[r2SCAN with a full core hole] indium zinc oxide (amorphous, 1 In per 2 Zn), O atom (neighbours Zn at 1.89 Å (which has 3 O), Zn at 2.07 Å (4 O), In at 2.29 Å (6 O), In at 2.32 Å (5 O); 2.3 Å from the defect) at an O vacancy (charge 0; the missing O was bonded to 5 Zn; nearest metals Zn at 1.7 Å, Zn at 1.8 Å, Zn at 2.0 Å, Zn at 2.1 Å and Zn at 2.5 Å), smeared by 1 eV, energy axis anchored to the peak position measured for ZnO (remark: such values missed their lab check; a learned potential made the glass; it may ionize in a larger cell): onset of the O K-edge absorption (where the cross-section reaches 0.25 Mb) = 531.50 eV, centroid of the O K-edge absorption (over 528 to 548 eV) = 538.31 eV, peak energy of the O K-edge absorption (1st of 3 peaks) = 533.5 eV, peak energy of the O K-edge absorption (2nd of 3 peaks) = 538.3 eV, peak energy of the O K-edge absorption (3rd of 3 peaks) = 544.0 eV
[DFT-PBEsol] clean Ru(0001), band of the C-H stretch of CH3 bonded to N (the 5th highest in wavenumber of 5 such; one mode per cell) at the reacting site after the step Hf(NMe2)4 → Hf(NMe2)3* + NMe2*, 1.0 nm² supercell (remark: not checked against measurements; the product may have lower forms): infrared intensity (per cell, field normal to the surface) = 0.5 km/mol